Simulation summary

compound; symmetry; case; method; result
ZnSnTe2; R3m; temperature: 600, bands: hse06, carriers: holes, doping: 19; AMSET without the carriers' screening of phonons (r2SCAN's bands fitted to HSE06's, with spin-orbit coupling); "Fröhlich scattering rate for holes in the pristine material at 600 K 141.5 per ps; Seebeck coefficient calculated with AMSET at 600 K and a hole concentration of 10¹⁹ cm⁻³ 315 uV/K"
Sr2HgSn intermetallic; Fm-3m; temperature: 600, bands: hse06, carriers: holes, doping: 19; AMSET without the carriers' screening of phonons (r2SCAN's bands fitted to HSE06's, with spin-orbit coupling); "Fröhlich scattering rate for holes in the pristine material at 600 K 20.5 per ps; Seebeck coefficient calculated with AMSET at 600 K and a hole concentration of 10¹⁹ cm⁻³ 94 uV/K"
Se5S; C2; temperature: 600, bands: hse06, carriers: holes, doping: 19; AMSET without the carriers' screening of phonons (r2SCAN's bands fitted to HSE06's, with spin-orbit coupling); "Fröhlich scattering rate for holes in the pristine material at 600 K 40.6 per ps; Seebeck coefficient calculated with AMSET at 600 K and a hole concentration of 10¹⁹ cm⁻³ 497 uV/K"
ScTeS; P-1; temperature: 600, bands: hse06, carriers: holes, doping: 19; AMSET without the carriers' screening of phonons (r2SCAN's bands fitted to HSE06's, with spin-orbit coupling); "Fröhlich scattering rate for holes in the pristine material at 600 K 105.1 per ps; Seebeck coefficient calculated with AMSET at 600 K and a hole concentration of 10¹⁹ cm⁻³ 419 uV/K"
BiSb3Te6; R-3m; temperature: 600, bands: hse06, carriers: holes, doping: 19; AMSET without the carriers' screening of phonons (r2SCAN's bands fitted to HSE06's, with spin-orbit coupling); Fröhlich scattering rate for holes in the pristine material at 600 K 57.9 per ps
Nb2SiTe4; P21/c; temperature: 600, bands: hse06, carriers: holes, doping: 19; AMSET without the carriers' screening of phonons (r2SCAN's bands fitted to HSE06's, with spin-orbit coupling); "Fröhlich scattering rate for holes in the pristine material at 600 K 18.9 per ps; Seebeck coefficient calculated with AMSET at 600 K and a hole concentration of 10¹⁹ cm⁻³ 302 uV/K; thermoelectric power factor (PF) anisotropy ratio, best/worst axis, with hole doping optimized for the best axis (AMSET, T = 600 K) 2.0"
calcium tin nitride (CaSn2N2); R-3m; temperature: 600, bands: hse06, carriers: holes, doping: 19; AMSET without the carriers' screening of phonons (r2SCAN's bands fitted to HSE06's, with spin-orbit coupling); "Fröhlich scattering rate for holes in the pristine material at 600 K 206.2 per ps; Seebeck coefficient calculated with AMSET at 600 K and a hole concentration of 10¹⁹ cm⁻³ 584 uV/K"
zinc antimonide (ZnSb2); P21/c; temperature: 600, bands: hse06, carriers: holes, doping: 19; AMSET without the carriers' screening of phonons (r2SCAN's bands fitted to HSE06's, with spin-orbit coupling); "Fröhlich scattering rate for holes in the pristine material at 600 K 16.5 per ps; Seebeck coefficient calculated with AMSET at 600 K and a hole concentration of 10¹⁹ cm⁻³ 326 uV/K"
ordered PtSe0.2S0.8; P42/m; temperature: 600, bands: hse06, carriers: holes, doping: 19; AMSET without the carriers' screening of phonons (r2SCAN's bands fitted to HSE06's, with spin-orbit coupling); "Fröhlich scattering rate for holes in the pristine material at 600 K 28.8 per ps; Seebeck coefficient calculated with AMSET at 600 K and a hole concentration of 10¹⁹ cm⁻³ 422 uV/K"
PbSnGeTe3; Cm; temperature: 600, bands: hse06, carriers: holes, doping: 19; AMSET without the carriers' screening of phonons (r2SCAN's bands fitted to HSE06's, with spin-orbit coupling); "Fröhlich scattering rate for holes in the pristine material at 600 K 78.6 per ps; Seebeck coefficient calculated with AMSET at 600 K and a hole concentration of 10¹⁹ cm⁻³ 356 uV/K"
MgCdSb4; F222; temperature: 600, bands: hse06, carriers: holes, doping: 19; AMSET without the carriers' screening of phonons (r2SCAN's bands fitted to HSE06's, with spin-orbit coupling); "Fröhlich scattering rate for holes in the pristine material at 600 K 58.8 per ps; Seebeck coefficient calculated with AMSET at 600 K and a hole concentration of 10¹⁹ cm⁻³ 446 uV/K"